| Crystal | System | Method | Remark | Shortest O nearest-neighbour distance [angstrom] | Distance from O to its farthest first-shell neighbor [angstrom] |
|---|---|---|---|---|---|
| brucite (MgH2O2) | uniaxial ε_[11-20] = +1%, ε⊥ = 0 | PBE+D3(BJ) | doubtful | 0.965 | 0.965 |